DFT results

* AuTlBr₄ (C2/m, No. 12), ultrathin sheet, N = 2 layers: r2SCAN meta-GGA electron affinity (EA) 5.82 eV
* Fe₂Ni (Pnma, No. 62): EAM (force field) (remark: doubtful: it relaxed to a cell whose proportions differ from the given one's by over 8%) cell volume per atom 11.0 Å³ per atom
* ScOsGe (P-62m), (10-10) surface, 18.0 Å film: r2SCAN meta-GGA nearest-neighbor distance averaged over all atoms 2.584 Å, extent of the slab's atomic coordinates along the surface normal 16.69 Å, min. internuclear distance 2.444 Å
* InAl₂As₃ (P1, No. 1), phosphorus dopant on an arsenic site (site 6 of 6), sublattice concentration 1/12: PET-OMAD-S+D3(BJ) (machine-learned potential) substitution energy -0.20 eV
* RhPt₄Al₅ (P4/m, No. 83): MACE-MPA-0 (machine-learned potential) (remark: doubtful: it relaxed to a cell whose proportions differ from the given one's by over 8%) B_0 208 GPa
* (100) LaOsGe₃ surface (I4mm, No. 107), t_film = 13.2 Å: HSE06 hybrid DFT (remark: doubtful: it includes the strain energy of another functional's geometry) specific surface energy 1.30 J/m^2
* Zr3N2 (Immm), (100) surface, 9.8 Å film: HSE06 hybrid DFT (remark: doubtful: it includes the strain energy of another functional's geometry) specific surface energy 2.68 J/m^2
* Mg₂HfPb (P4/mmm, No. 123): LAK mean density of states in a window of roughly ±0.4 eV centred on E_F 0.431 states/eV per atom